r2SCAN meta-GGA gives MoTc4Si3 in C2/m a relative spread of the superconducting gap over the Fermi surface (r2SCAN, with any SOC correction) of 43 %, a London magnetic penetration depth of the defect-free crystal (r2SCAN plus any SOC correction) of 106 nm, a coherence length ξ of the defect-free superconductor from r2SCAN, with any correction for spin-orbit interaction of 9 nm, a product λ⟨ω²⟩ of EPC constant and mean square phonon frequency in r2SCAN, with any SOC correction of 439 meV² and an α²F-weighted log-average phonon energy from r2SCAN, including any correction for SOC of 16.3 meV.